First-principles data

Task: estimate the r2SCAN meta-GGA result for LaCa3Ge8 (P-4m2, #115).
Answer: density of states within about 0.4 eV of the Fermi level 0.288 states/eV per atom

Q: What does DFT-LDA give for Ti3TaSi8 (Cm)?
A: The density of states within about 0.4 eV of the Fermi level is 0.358 states/eV per atom.

Task: estimate the DFT (PBE) result for Sn6GeC9 (R3m, #160).
Answer: density of states within about 0.4 eV of the Fermi level 0.199 states/eV per atom

Task: estimate the DFT (PBEsol) result for Ba3MgSi8 (Cmmm).
Answer: density of states within about 0.4 eV of the Fermi level 0.520 states/eV per atom